With SCAN+rVV10, we obtain for a neutral P interstitial in LaRh2P2 (space group P3221) (30-atom cell, from the pure elements) (remark: doubtful: it includes the strain energy of another functional's geometry) a formation enthalpy of 1.30 eV.
Calculations on a neutral missing Zr atom (11-fold site) in rhombohedral Zr2Ni3Sn2 (space group #160) (28-atom cell, from the pure elements) with r²SCAN yield a formation enthalpy of 2.80 eV.